First-principles data

We ran PBE0@PBE on the (10-10) surface of 4H-SiC (space group P63mc) (5.3 Å film, hydrogen-capped) and found that its ionization potential (IP) is 6.1 eV.
We ran DFT-PBEsol on the (010) surface plane of InGa₃AlAs₅ (space group No. 44) (film 8.1 angstroms in thickness) and found that its ionization potential (IP) is 4.9 eV.
When the (112̄0) surface plane of CdHgTe₂ (space group No. 156) (film 4.7 angstroms in thickness) is calculated with PW91, the ionization potential (IP) is 5.4 eV.
We ran DFT (LDA) on a film, in (110) orientation, of TiSnS₄ (slab thickness of about 8 Å, indexed in the ordered cell, S atoms nearest the surface replaced with Te) and found that its ionization potential (IP) is 5.8 eV.
We ran DFT (LDA) on the (010) surface plane of In₂AlAsSb₂ (space group No. 44) (film 19.8 angstroms in thickness) and found that its ionization potential (IP) is 4.8 eV.
We ran DFT-PBEsol on the (110) surface plane of LiCuO (space group No. 139) (film 18.1 angstroms in thickness) and found that its ionization potential (IP) is 4.0 eV.
We ran DFT-PBEsol on the (010) surface plane of Ge₂BiSbTe₅ (space group No. 8) (film 6.2 angstroms in thickness) and found that its ionization potential (IP) is 4.5 eV.
When the (110) surface plane of rubidium auride (space group No. 221) (film 11.9 angstroms in thickness) is calculated with TPSS, the ionization potential (IP) is 3.5 eV.